DFT results

Y2Rh3Zn (space group R-3m) / r2SCAN / product of resistivity and electron mean free path along the least favourable axis: 15.0 ×10⁻¹⁶ Ω m²
monoclinic MgGa4Al (space group C2/m) / r2SCAN / product of resistivity and electron mean free path along the least favourable axis: 9.52 ×10⁻¹⁶ Ω m²
tetragonal CaNiGe3 (space group I4mm) / r2SCAN / product of resistivity and electron mean free path along the least favourable axis: 18.2 ×10⁻¹⁶ Ω m²
tetragonal Ba3YIn4 (space group P4/mmm) / r2SCAN / product of resistivity and electron mean free path along the least favourable axis: 38.7 ×10⁻¹⁶ Ω m²